{"compound": "4H-silicon carbide", "space_group": "P63mc", "system": "O_C-C_Si, 4H polytype, charge +1, spin 1/2, on the hexagonal site of C and the quasi-cubic site of Si, about Cs symmetry, nucleus: Si with 4 C at 1.88 to 1.93 Å, 3.04 Å from the atom with the most spin, mean of 2 alike", "method": "r2SCAN on HSE06 geometries", "remark": "the isotropic part lacks core polarization", "²⁹Si a_iso [MHz]": -25.9, "²⁹Si dipolar hyperfine coupling T (A∥ = a_iso + 2T) [MHz]": -2.15}